DFT results

Within r2SCAN with independent particles and HSE06's gap, at long wavelengths, zircon-type cerium(IV) silicate (gap: HSE06, wavelength: 589, thickness: 500) is found to have a zero-frequency IPA refractive index n(0) of 2.07 and a long-wavelength birefringence in the independent-particle approximation of 0.051.
Within r2SCAN with independent particles and HSE06's gap, at long wavelengths, BGGSe (space group P1) (gap: HSE06, wavelength: 589, thickness: 500) is found to have a zero-frequency IPA refractive index n(0) of 2.53 and a long-wavelength birefringence in the independent-particle approximation of 0.078.
Within r2SCAN with independent particles and HSE06's gap, at long wavelengths, zircon-type hafnium silicate (gap: HSE06, wavelength: 266, thickness: 500) is found to have a zero-frequency IPA refractive index n(0) of 1.86 and a long-wavelength birefringence in the independent-particle approximation of 0.053.
Within r2SCAN with independent particles and HSEsol's gap, at long wavelengths, ordered Ga₀.₅Al₀.₅Sb (space group R3m) (gap: own, wavelength: 589, thickness: 500) is found to have a zero-frequency IPA refractive index n(0) of 3.41 and a long-wavelength birefringence in the independent-particle approximation of 0.020.